DFT results

Calculations on Zr4TiZn in P4/mmm with GAM yield an average DOS within approximately ±0.2 eV of the Fermi level of 1.350 states/eV per atom.
With r²SCAN, we obtain for Hf2Au3Cu in P4mm an average DOS within approximately ±0.2 eV of the Fermi level of 0.473 states/eV per atom.
With mBEEF, we obtain for LaYSeS in R3m an average DOS within approximately ±0.2 eV of the Fermi level of 0.417 states/eV per atom and a mean carrier speed at the Fermi energy of 4.496 10⁵ m/s.
With SOGGA, we obtain for a (010)-oriented TiCo6Al5 surface in #65 (18.1 Å film) an average DOS within approximately ±0.2 eV of the Fermi level of 0.584 states/eV per atom.
Calculations on Rh2Co5 in R-3m with GGA-PBEsol yield an average DOS within approximately ±0.2 eV of the Fermi level of 1.275 states/eV per atom, a shear modulus (VRH average) of 123.3 GPa, a Young's modulus (Voigt–Reuss–Hill average) of 315.8 GPa, an elastic tensor component C11 of 447.0 GPa, an elastic tensor component C12 of 160.0 GPa and an elastic tensor component C13 of 124.6 GPa.
Calculations on a (100)-oriented VIr5 surface in #65 (7.6 Å film) with HSE yield an average DOS within approximately ±0.2 eV of the Fermi level of 0.743 states/eV per atom.
Calculations on a (110)-oriented Cs2TaBr6 surface in #225 (15.1 Å film) with r2SCAN+SOC yield an average DOS within approximately ±0.2 eV of the Fermi level of 1.032 states/eV per atom.
With GGA-PBEsol, we obtain for a (100)-oriented Ti4MoC4 surface in #87 (6.8 Å film) an average DOS within approximately ±0.2 eV of the Fermi level of 0.476 states/eV per atom.
Calculations on the (11-20) surface of Ta10Ge7 in P-31m (7.7 Å film) with HSE yield an average DOS within approximately ±0.2 eV of the Fermi level of 0.378 states/eV per atom.
Calculations on a (110) film of Sc2ZrZn (about 9 Å thick (on the ordered crystal's own axes)) with r²SCAN yield an average DOS within approximately ±0.2 eV of the Fermi level of 0.774 states/eV per atom.
With r2SCAN+SOC, we obtain for a (101)-oriented YCu4Al2 surface in #139 (7.9 Å film) (remark: doubtful) an average DOS within approximately ±0.2 eV of the Fermi level of 0.335 states/eV per atom.
Calculations on the (100) surface of SrLa5Au6 in Cmmm (7.9 Å film) with r²SCAN yield an average DOS within approximately ±0.2 eV of the Fermi level of 0.778 states/eV per atom.
With r²SCAN, we obtain for the (010) surface of CoCrAs2 in Pmn21 (10.7 Å film) an average DOS within approximately ±0.2 eV of the Fermi level of 0.373 states/eV per atom, a spin polarization near the Fermi level of 17.59 % and a highest spin moment of any atom of 3.520 μ_B.
Calculations on a film, in (110) orientation, of Pd8Te (about 12 Å thick, with Pt for the outermost Pd) with r²SCAN yield an average DOS within approximately ±0.2 eV of the Fermi level of 1.037 states/eV per atom.
With vdW-DF3-opt1, we obtain for a film, in (110) orientation, of Ru4RhAl5 (about 9 Å thick ({310} on the underlying cubic axes)) an average DOS within approximately ±0.2 eV of the Fermi level of 0.856 states/eV per atom.
Calculations on a (100)-oriented Sc3Pd7 surface in #12 (21.1 Å film) with WC yield an average DOS within approximately ±0.2 eV of the Fermi level of 0.355 states/eV per atom.
With r²SCAN, we obtain for a (11-20)-oriented Ca2LaAg2Ge2 surface in #166 (4.6 Å film) an average DOS within approximately ±0.2 eV of the Fermi level of 0.599 states/eV per atom.
With PBEsol+SOC, we obtain for U2N2Te in #139 an average DOS within approximately ±0.2 eV of the Fermi level of 1.561 states/eV per atom, a highest spin moment of any atom of 1.573 μ_B and a maximum absolute local orbital moment of 1.749 μ_B.
Calculations on the (11-20) surface of Co5Cu2 in R-3m (6.2 Å film) with r²SCAN yield an average DOS within approximately ±0.2 eV of the Fermi level of 0.672 states/eV per atom, a spin polarization near the Fermi level of -58.34 % and a highest spin moment of any atom of 2.102 μ_B.
Calculations on a (101)-oriented Mg4SnSb surface in #123 (15.7 Å film) with BEEF-vdW yield an average DOS within approximately ±0.2 eV of the Fermi level of 0.447 states/eV per atom.
Calculations on a (100)-oriented CaRuCuSi2 surface in #119 (11.9 Å film) with DFT-LDA yield an average DOS within approximately ±0.2 eV of the Fermi level of 0.523 states/eV per atom.
With HSE, we obtain for a (110)-oriented TiTa2NbC4 surface in #99 (11.0 Å film) an average DOS within approximately ±0.2 eV of the Fermi level of 0.276 states/eV per atom.
With GGA-PBEsol, we obtain for BaCaPt2Ga2 in #164 an average DOS within approximately ±0.2 eV of the Fermi level of 0.545 states/eV per atom, a shear modulus (VRH average) of 20.27 GPa, a Young's modulus (Voigt–Reuss–Hill average) of 55.43 GPa, an elastic tensor component C11 of 131.5 GPa, an elastic tensor component C12 of 77.77 GPa and an elastic tensor component C13 of 54.34 GPa.
Calculations on a (100)-oriented Pt5Zn2Al surface in #55 (13.5 Å film) with HISS yield an average DOS within approximately ±0.2 eV of the Fermi level of 0.293 states/eV per atom.